Calculated properties

RhPbCl6 in R-3m, #166
functional: SevenNet-l3i5 (machine-learned potential)
remark: doubtful: it relaxed to a cell whose proportions differ from the given one's by over 8%
volume: 31.0 Å³/atom

L12 InPt3 in Pm-3m, #221
functional: r2SCAN meta-GGA
density of states within about 0.2 eV of the Fermi level: 0.716 states/eV per atom
mean Fermi velocity: 4.212 10⁵ m/s

SnAu4Cu in C2/m, #12
functional: PET-OMAD-S (machine-learned potential)
remark: doubtful: the cell and its end members may not have kept one structure
energy of mixing from Cu5Sn and Au5Sn in the C2/m structure: -19.92 meV/atom

RuFeSc2 in P4/mmm, #123
functional: RPA@PBEsol
remark: doubtful: it includes the strain energy of another functional's geometry
energy of mixing from ScFe and ScRu in the Pm-3m structure: -17.52 meV/atom

HgCd4STe4 in R3m, #160
functional: HSE06 hybrid DFT
volume: 33.3 Å³/atom

AuHfSc2 in P4/mmm, #123
functional: MACE-MPA-0 (machine-learned potential)
lowest optical phonon at the zone centre (negative if imaginary): 69.38 cm⁻¹

GaCuSeTe in Cc, #9
functional: AM05
remark: doubtful: it includes the strain energy of another functional's geometry
formation energy: -0.32 eV/atom

WMo2Ti3Ge2Si in Amm2, #38
functional: HISS
volume: 15.1 Å³/atom